First-principles data

intermetallic FeIr2Rh (1 0 0) surface in I4/mmm, film thickness 5.7 Å / TM / electron work function 5.09 eV
beryllium hafnium silicide BeHfSi in P63/mmc, (11-20) slab, film thickness 3.7 Å / LAK / electron work function 4.37 eV
Fe2Zr2CSi2 (1 0 0) surface in C2/m, film thickness 7.9 Å / PBEsol / electron work function 4.06 eV
hafnium zirconium niobium sulfide Hf2ZrNbS8 in Pm, atomically thin sheet, 2 monolayers / rVV10 / electron work function 5.60 eV
intermetallic Sc2Cu2Sn (1 0 1) surface in P4/mbm, film thickness 7.8 Å / HSE12s / electron work function 3.13 eV
zirconium titanium niobium nitride Zr2TiNbN4 in P-6m2, (11-20) slab, film thickness 6.1 Å / r2SCAN / electron work function 3.83 eV
intermetallic Sr4Mg3, thin film exposing the (110) face, approximately 9 Å thick / HSE06 (remark: doubtful: this k-mesh is coarse for a metal) / electron work function 2.72 eV
lanthanum monoxide (0 0 1) surface in I-43m, film thickness 11.1 Å / r2SCAN / electron work function 2.38 eV
intermetallic NbCoNiAl (1 1 0) surface in F-43m, film thickness 4.2 Å / PBEsol+SOC / electron work function 4.50 eV
intermetallic Y3Ni2Zn (1 0 1) surface in P4/mmm, film thickness 6.5 Å / PBEsol / electron work function 3.50 eV
intermetallic HgTl, thin film exposing the (110) face, approx. thickness 11 Å, Zn instead of the outermost Hg / PBEsol+D3(BJ) / electron work function 3.86 eV
WSTe in P63mc, atomically thin sheet, 4 monolayers / rev-vdW-DF2 (remark: doubtful) / electron work function 3.29 eV